Calculated properties

Within PBEsol, Pt3Cu2Al2 (I4/mmm) is found to have a total magnetic moment per atom of 0.0 Bohr magnetons per atom.

BaRh2Sb2 (I4/mmm) was studied in r2SCAN, where its total magnetic moment per atom equals 0.0 Bohr magnetons per atom.

Within r2SCAN, V2Mn5Co2Al3 (I-4m2) is found to have a total magnetic moment per atom of 0.1 Bohr magnetons per atom.

Within r2SCAN, Cs2TlCuGeTe4 (P2_12_12_1) is found to have a total magnetic moment per atom of 0.0 Bohr magnetons per atom.

cerium(IV) molybdate (P-3m1) was studied in r²SCAN+rVV10, where its total magnetic moment per atom equals 0.0 Bohr magnetons per atom.

Within r2SCAN, Mo5SiAs2 (I4/mcm) is found to have a total magnetic moment per atom of 0.0 Bohr magnetons per atom.

Within r2SCAN, scandium disilicide (Cmcm) is found to have a total magnetic moment per atom of 0.0 Bohr magnetons per atom.

Within r2SCAN, FeCo6Pt3 (C2/m) is found to have a total magnetic moment per atom of 1.6 Bohr magnetons per atom.

Rb2LiGaF6 (Fm-3m) was studied in r2SCAN, where its total magnetic moment per atom equals 0.0 Bohr magnetons per atom.

Li4CuGa2 (R-3m) was studied in r2SCAN, where its total magnetic moment per atom equals 0.0 Bohr magnetons per atom.

Within r²SCANh, ZrTi2N4 (Fd-3m) is found to have a total magnetic moment per atom of 0.0 Bohr magnetons per atom.

Within r2SCAN, ScTiCoZn (F-43m) is found to have a total magnetic moment per atom of 0.1 Bohr magnetons per atom.

K2BaCu2O3 (Amm2) was studied in r²SCAN+U, where its total magnetic moment per atom equals 0.0 Bohr magnetons per atom.

Hf2B3 (Cmcm) was studied in r²SCAN+rVV10, where its total magnetic moment per atom equals 0.0 Bohr magnetons per atom.

Within r²SCANh, Re3CoOs (P2_1/m) (remark: the magnetic order is undecided) is found to have a total magnetic moment per atom of 0.2 Bohr magnetons per atom.

Within r2SCAN, Li3MgGe3O8 (R-3m) is found to have a total magnetic moment per atom of 0.0 Bohr magnetons per atom.

Within BEEF-vdW, K5Sr2O2 (P4/mmm) is found to have a total magnetic moment per atom of 0.0 Bohr magnetons per atom.

chalcopyrite cadmium tin arsenide was studied in HSE06+D3, where its total magnetic moment per atom equals 0.0 Bohr magnetons per atom.

Within r2SCAN, Ti4TaN5 (R3m) is found to have a total magnetic moment per atom of 0.0 Bohr magnetons per atom.

GeSiAs2 (Cm) was studied in r2SCAN, where its total magnetic moment per atom equals 0.0 Bohr magnetons per atom.

Within r2SCAN, BaSnF6 (R-3) is found to have a total magnetic moment per atom of 0.0 Bohr magnetons per atom.

Within r2SCAN, Ge4NbN7 (F-43m) is found to have a total magnetic moment per atom of 0.0 Bohr magnetons per atom.

Within r2SCAN, Co4Ni3Cu (P-6m2) is found to have a total magnetic moment per atom of 1.2 Bohr magnetons per atom.

Within r²SCAN+rVV10, Cd3Te2S (P3m1) is found to have a total magnetic moment per atom of 0.0 Bohr magnetons per atom.